Calculated properties

| Crystal | Space group | Theory | Heat of formation [eV per atom] |
|---|---|---|---|
| AlPt6Ge | I-42m | r2SCAN | -0.52 |